Computed values

| crystal | symmetry | case | functional | DFT-HSE06 adsorption energy of atomic hydrogen [eV] |
|---|---|---|---|---|
| Pr4O4Se3 | Amm2 | (100) surface | the study of adsorption in HSE06 (starting from r2SCAN's structures) | 0.01 |
| Cd2ZnTeO6(001) slab | P21/c | - | the study of adsorption in HSE06 (starting from r2SCAN's structures) | 0.02 |